formula & space group & case & functional & remark & relative resistivity change in a transverse magnetic field (orbital effect, averaged over three axes, B times mean free path of 100 T nm) [%] & relative resistivity change in a transverse magnetic field (orbital effect, averaged over three axes, B times mean free path of 1000 T nm) [%] & orbital contribution to the longitudinal magnetoresistance at Bλ = 100 T nm, averaged over x, y and z [%] & orbital contribution to the longitudinal magnetoresistance at Bλ = 1000 T nm, averaged over x, y and z [%] \\
\hline
cubic Ir$_7$Mg$_4$As$_6$ & Im$\bar{3}$m & r2SCAN structure & PBEsol + Boltzmann transport with a constant mean free path & not checked against measurements & 5.4 & 68 & 2.7 & 28 \\